Simulation summary

We ran rev-vdW-DF2 on the reaction Ti(N(CH3)2)2Cl2* → Ti(N(CH3)2)Cl2* + N(CH3)2* on Al-terminated γ-TiAl(110) precovered with 7.3 Cl per nm² (1.37 nm² cell) (remark: the layer has a lower arrangement that the search missed; the surface itself rearranges; counts from the reactant's rearranged layer; the top may be too high, as its layer is in a higher form than the reactant's; the search may have missed a lower arrangement of the layer; may include a further rebuilding of the surface; the layer is metastable) and found that its d_TS(Ti-N), breaking bond is 3.30 Å, its absolute value of the transition-state imaginary frequency, frozen slab is 68 cm-1, its total net Bader charge of the adsorbed species in the TS geometry is -1.07 e and its ZPE correction to E_a,fwd is 0.03 eV.